First-principles data

transition-state theory on HSE06-D3(BJ)//r²SCAN+rVV10 run on amorphous SiO2 surface bearing 4.1 OH groups per nm², reaction [C2H3O2]* + MoCl5 → Cl* + [C2H3O2]MoCl4 at a full inhibitor layer of acetic acid (bound by AcOH + OH* → C2H3O2* + H2O; 3.4 per nm²), 1.45 nm² slab cell, gas phase at 10 Pa (remark: not checked against measurements; from a constrained structure, not a true saddle; one patch of a glass that a learned potential made; the slab has a lower form; with estimated vibrations) finished: Arrhenius activation energy E_a with the adsorbed state as initial state, T = 400 °C = 1.79 eV, log10 of the first-order rate constant for reaction of the adsorbed species, in s⁻¹, at 400 °C = -0.2, log10 k_r (reverse reaction, k_r in s⁻¹) at 400 °C = 2.0, log10 of the probability of reaction per gas-surface collision at 400 °C = -9.5
transition-state theory on r²SCAN+rVV10 run on clean (111) surface of copper, reaction Hf(MeCp)2Me(OMe) → Hf(MeCp)2(OMe)* + Me* (Hf(MeCp)2Me(OMe) = methoxo(methyl)bis(methylcyclopentadienyl)hafnium) at a full inhibitor layer of butanethiol (bound by BuSH → C4H9S* + ½ H2; 6.1 per nm²), less one molecule per cell,, 1.48 nm² slab cell, gas phase at 10 Pa (remark: not checked against measurements; a lower path may exist; a surface atom is drawn up, over an unknown barrier; an unconfirmed saddle; with estimated vibrations) finished: Arrhenius activation energy E_a with the adsorbed state as initial state, T = 250 °C = 3.13 eV, log10 of the prefactor of the reaction from the adsorbed state in s⁻¹ at 250 °C = 11.6, log10 of the first-order rate constant for reaction of the adsorbed species, in s⁻¹, at 250 °C = -18.6, log10 of the site-normalised forward rate (s⁻¹) at 250 °C, reverse step neglected = -28.0